| Crystal | Space group | System | Theory | Remark | Result |
|---|---|---|---|---|---|
| In-Ga-Zn oxide (amorphous, 1:3:6 metal atomic ratio) | - | H atom (neighbours Ga at 1.74 Å (which has 3 O), Zn at 1.81 Å (3 O); nearest O at 2.72 and 2.82 Å) at an O vacancy holding one H (charge 0; as H on metal; the missing O was bonded to 2 Ga and 2 Zn; nearest metals Zn at 2.0 Å, Zn at 2.1 Å, Ga at 2.1 Å, Ga at 2.3 Å and Zn at 3.1 Å) | r²SCAN | not checked against measurements; a learned potential made the glass; this form is never the stable one in HSE06 | isotropic ¹H HFCC 53 MHz; smallest-magnitude principal value of the ¹H hyperfine tensor 48.6 MHz; intermediate-magnitude principal value of the ¹H hyperfine tensor 49.5 MHz; ¹H hyperfine interaction along the principal axis of strongest coupling 60.8 MHz |
| clean Cu₂O(111) slab | - | C atom (in C6H16NSi; bonded to H, N and 2 C; one of 2 alike) of reacted SiH3(NiPr2) (split into C6H16NSi (on Cu and O) and H (on Cu)), coverage 0.81 per nm² | HSE06 ΔSCF on r2SCAN+rVV10 geometries | not checked against measurements; another termination may be more stable; the surface is metastable, as it has a lower form; includes a rearrangement of the slab; other products may be lower; less sure, as electrons probably drifted into a level that the hole pulls down | core-level C 1s binding-energy shift (relative to C bonded to H, N and 2 C in gaseous SiH3(NiPr2)) 0.14 eV |
| 4H-SiC | - | F interstitial defect next to Mg substituting for Si, 4H polytype, charge 0, spin 1/2, on the quasi-cubic site of Si, about Cs symmetry, nucleus: C with 3 Si at 1.85 to 1.86 Å and 1 Mg at 2.19 Å, with the most spin | HSE | - | carbon-13 contact hyperfine coupling 58.5 MHz; dipolar part of the ¹³C hyperfine interaction, (A∥ − A_iso)/2 57.9 MHz; Voronoi spin population of the atom 0.610 electrons; s-projected spin magnetization within the atom's PAW sphere 0.019 electrons; site-projected net spin of p character (PAW sphere) 0.327 electrons |
| elementary step Mo(CO)₅* → Mo(CO)₄* + CO* over Mo/Si-terminated MoSi₂(110) (tetragonal phase) | - | - | harmonic transition-state theory on optB88-vdW//rev-vdW-DF2 | the same calculation in rev-vdW-DF2 missed its lab check on barriers; a pose with a barely broken bond is lower; the barrier may be far too high, as the path may not begin at the reactant's lowest pose; no saddle, as the path falls straight to the products | log10(kf/s⁻¹) at 200 °C 11.3; log10(kf/s⁻¹) at 300 °C 11.8; log10(kf/s⁻¹) at 400 °C 12.1 |
| zinc-blende ZnS | #216 | Na substituting for Zn next to Cl substituting for S, in its lowest form at each charge | r²SCAN | not checked against measurements | principal value of the isotropic elastic dipole tensor, P, for q = 0 (positive = expansive) 7.6 eV |
| In-Ga-Zn oxide (amorphous, 3:2:1 metal atomic ratio) | - | In atom (neighbours O at 2.08, 2.12, 2.12, 2.23 and 2.31 Å; nearest metal Ga at 3.03 Å; 2.24 Å from the defect) at an O vacancy (charge +2; the missing O was bonded to 1 In, 1 Ga and 1 Zn; nearest metals In at 2.2 Å, Ga at 2.5 Å, Zn at 2.7 Å, Zn at 2.7 Å and In at 3.5 Å) | LAK ΔSCF on r2SCAN geometries | not checked against measurements; a learned potential made the glass; without the cell's charged background, about 0.2 eV higher per unit of positive charge | ΔEB(In 3d) with respect to the pristine-film In average 0.72 eV |
| O vacancy near the interface of m-ZrO₂(001) on a-SiO₂ | - | 1.9 Å into the amorphous SiO2 from interface 2, at a site bonded to 2 Si | HSE | one site in one model; not converged with the cell's size; this method missed its lab check | (+2/0) charge transition level above the VBM of monoclinic ZrO₂ 2.78 eV; (+2/0) charge transition level below the CBM of monoclinic ZrO₂ 2.43 eV; (+2/0) charge transition level above the a-SiO₂ VBM 3.40 eV; trap depth below the conduction band of amorphous SiO₂, +2/0 transition 4.08 eV |
| HCOOH(a) → COOH(a) + H(a) on Ru(101̄5) precovered with 1.2 2,4-dimethylpentadienyl/nm² | - | 1.69 nm² cell, dmpd: 2,4-dimethylpentadienyl | r2SCAN+rVV10//rev-vdW-DF2 | the same calculation in rev-vdW-DF2 missed its lab check on clean surfaces' barriers | Ea from the adsorbed reactant 0.43 eV; reverse barrier referenced to the products adsorbed separately 1.05 eV |